AlNbO₄ [Pnc2, No. 30], -2.25% biaxial strain in (100), no Poisson relaxation; HSE03; computed band gap: 4.41 eV
HfPdSi₂ [Pmma, No. 51]; DFT (PBEsol); density of states within about 0.2 eV of the Fermi energy: 0.487 states/eV per atom